Computed values

Q: What does DD-r²SCANH give for LiTlTiF6 in P312?
A: The calculated band gap is 7.4 eV.

Task: estimate the LDA result for monoclinic NiC$_2$N$_2$SeS in #8 (parallel magnetic moments).
Answer: maximum local spin moment 1.192 μB

Q: What does PET-OMat-S (machine-learned potential) give for monoclinic KRbCd$_2$Rh$_2$Cl$_{12}$ in #5?
A: The average volume per atom is 30 Å³/atom.

Task: estimate the LDA result for rock-salt CeN.
Answer: density of states within about 0.2 eV of the Fermi energy 1.391 states/eV per atom and mean magnitude of the group velocity on the Fermi surface 2.061 10⁵ m/s